crystal; case; functional; remark; result
gaseous SnH3Ph; name: trihydrido(phenyl)tin; binary-encounter-Bethe (BEB) theory on G0W0 levels//ωB97X-D3(BJ); not checked against measurements; "total cross section for ionization by electron impact at 10 eV 0.237 Å²; total cross section for ionization by electron impact at 12 eV 1.18 Å²; total cross section for ionization by electron impact at 15 eV 3.75 Å²; total cross section for ionization by electron impact at 20 eV 8.25 Å²; total cross section for ionization by electron impact at 30 eV 14.4 Å²; total cross section for ionization by electron impact at 50 eV 18.8 Å²"
gaseous WCl5(SMe2); name: pentachloro(dimethyl sulfide)tungsten; binary-encounter-Bethe (BEB) theory on G0W0 levels//ωB97X-D3(BJ); not checked against measurements; "total cross section for ionization by electron impact at 10 eV 0.149 Å²; total cross section for ionization by electron impact at 12 eV 1.27 Å²; total cross section for ionization by electron impact at 15 eV 5.47 Å²; total cross section for ionization by electron impact at 20 eV 13.5 Å²; total cross section for ionization by electron impact at 30 eV 24.1 Å²; total cross section for ionization by electron impact at 50 eV 31.9 Å²"
gaseous TaCl2; name: tantalum dichloride; binary-encounter-Bethe (BEB) theory on Hartree-Fock orbitals with an ωB97M-V threshold; "not checked against measurements; a ground state's spin is unsure"; "total cross section for ionization by electron impact at 10 eV 0.413 Å²; total cross section for ionization by electron impact at 12 eV 0.969 Å²; total cross section for ionization by electron impact at 15 eV 2.49 Å²"
gaseous GaMe2(CH2SiMe3); name: dimethyl(trimethylsilylmethyl)gallium; binary-encounter-Bethe (BEB) theory on G0W0 levels//ωB97X-D3(BJ); not checked against measurements; "total cross section for ionization by electron impact at 10 eV 0.142 Å²; total cross section for ionization by electron impact at 12 eV 1.09 Å²; total cross section for ionization by electron impact at 15 eV 3.79 Å²; total cross section for ionization by electron impact at 20 eV 10.1 Å²; total cross section for ionization by electron impact at 30 eV 18.7 Å²; total cross section for ionization by electron impact at 50 eV 25.1 Å²"
gaseous SeI3; name: selenium triiodide; binary-encounter-Bethe (BEB) theory on G0W0 levels//ωB97X-D3(BJ); not checked against measurements; "total cross section for ionization by electron impact at 10 eV 0.549 Å²; total cross section for ionization by electron impact at 12 eV 3.14 Å²; total cross section for ionization by electron impact at 15 eV 7.44 Å²; total cross section for ionization by electron impact at 20 eV 12.9 Å²; total cross section for ionization by electron impact at 30 eV 18.9 Å²; total cross section for ionization by electron impact at 50 eV 21.8 Å²"
gaseous Si(vinyl)F2; name: difluoro(vinyl)silicon; binary-encounter-Bethe (BEB) theory on G0W0 levels//ωB97X-D3(BJ); not checked against measurements; "total cross section for ionization by electron impact at 10 eV 0.0786 Å²; total cross section for ionization by electron impact at 12 eV 0.329 Å²; total cross section for ionization by electron impact at 15 eV 1.01 Å²; total cross section for ionization by electron impact at 20 eV 2.76 Å²; total cross section for ionization by electron impact at 30 eV 5.90 Å²; total cross section for ionization by electron impact at 50 eV 8.76 Å²"
gaseous AuCl(PMe3); name: chloro(trimethylphosphine)gold; binary-encounter-Bethe (BEB) theory on G0W0 levels//ωB97X-D3(BJ); not checked against measurements; "total cross section for ionization by electron impact at 10 eV 0.298 Å²; total cross section for ionization by electron impact at 12 eV 1.67 Å²; total cross section for ionization by electron impact at 15 eV 4.45 Å²; total cross section for ionization by electron impact at 20 eV 9.77 Å²; total cross section for ionization by electron impact at 30 eV 17.1 Å²; total cross section for ionization by electron impact at 50 eV 22.7 Å²"
gaseous WSCl; name: chlorosulfidotungsten; binary-encounter-Bethe (BEB) theory on G0W0 levels//ωB97X-D3(BJ); not checked against measurements; "total cross section for ionization by electron impact at 10 eV 0.162 Å²; total cross section for ionization by electron impact at 12 eV 1.07 Å²; total cross section for ionization by electron impact at 15 eV 3.31 Å²; total cross section for ionization by electron impact at 20 eV 6.57 Å²; total cross section for ionization by electron impact at 30 eV 10.4 Å²; total cross section for ionization by electron impact at 50 eV 12.9 Å²"